{"compound": "bilayer of α-In2Se3-type In2Te3 (fourfold side up) on α-In2Se3-type In2Te3 (fourfold side down) in AbBcA CaBbC stacking", "system": "stacking listed bottom to top, anions in uppercase", "method": "rev-vdW-DF2 with spin-orbit coupling", "remark": "not checked against measurements; a layer's own planes slip at some shifts, so it may keep its form only by symmetry", "valence band maximum at the Γ point with respect to the top-surface vacuum level [eV]": -4.618, "contribution of layer 1 from the bottom to the valence band maximum [%]": 50, "contribution of layer 2 from the bottom to the valence band maximum [%]": 50, "conduction band edge at Γ with respect to the vacuum level above the slab [eV]": -4.369, "layer-resolved CBM weight (layer 1, numbered bottom to top) [%]": 50, "layer-resolved CBM weight (layer 2, numbered bottom to top) [%]": 50}
{"compound": "rutile TiO₂", "space_group": "P4₂/mnm", "system": "Pd substitutional on Ti, charge +2, spin 1, about Cs symmetry, nucleus: Ti with 6 O at 1.82 to 2.18 Å, 2.18 Å from the atom with the most spin, mean of 2 alike", "method": "DD-PBE0 on HSE06 geometries", "remark": "hardly checked against measurements for such a metal; a lower, rearranged state exists", "A_iso(⁴⁷Ti) [MHz]": 0.96, "dipolar hyperfine constant T for ⁴⁷Ti (A∥ = a_iso + 2T) [MHz]": -0.04}
{"compound": "dissociation of SiH₃CH₃* into CH₃* and SiH₃* on the Ni/Si-terminated NiSi(111) surface precovered with 2.6 Si atoms per nm²", "system": "supercell area of 1.16 nm²", "method": "r2SCAN+rVV10//rev-vdW-DF2", "remark": "the same calculation in rev-vdW-DF2 missed its lab check on clean surfaces' barriers", "ETS − EIS, with the adsorbed reactant as initial state [eV]": 1.42, "reverse barrier height, Eb,rev, from products at infinite separation on the surface [eV]": 2.36, "ETS relative to the gas-phase reactant [eV]": 1.11}
{"compound": "vacant O site in amorphous In–Ge oxide (In:Ge = 5:1)", "system": "site-averaged (4 sites, 3 In per O site), EF = CBM, vs ½O₂", "method": "HSE06", "remark": "a learned potential made the glass; not checked against measurements", "formation energy in charge state +2 [eV]": 1.95}